Simulation summary

Compound, Symmetry, Functional, Result
SrNiAuZn2, "Cmcm, no. 63", HSEsol, vt (polycrystal) 1.579 km/s; θD from elastic constants 198.6 K
PtAu2Cu4, I4/mmm, r²SCAN, cell parameter a 5.457 Å; c-axis length 7.139 Å; volumetric mass density 13.17 g cm⁻³; average distance from each atom to its closest neighbor 2.628 Å